Computed values

Compound	System	Functional	Apparent activation energy relative to the gas-phase reactant [eV]
reaction Ir(EtCp)(chd)* → Ir(cyclo[C(CHCH3)CHCHCHCH])(chd)* + H* on Ir(211) precovered with 1.6 (EtCp) per nm²	1.82 nm² cell, chd: 1,3-cyclohexadiene	RPBE//rev-vdW-DF2	2.50